DFT results

Q: What does HSE06 on r2SCAN geometries give for a Zn atom (bonded to 4 O; 3.21 Å from the defect) at interstitial H (charge -1; as a hydroxyl; nearest metals Ga at 2.3 Å, Ga at 2.4 Å, Ga at 2.4 Å, Zn at 2.7 Å and Ga at 3.1 Å) in Ga-Zn-O in the amorphous phase (Ga:Zn at. ratio 5:1) (remark: such values missed their lab check; a learned potential made the glass; metals trap two of the electrons; includes a lasting rearrangement of the glass)?
A: The quadrupole coupling C_Q of ⁶⁷Zn is -21.3 MHz.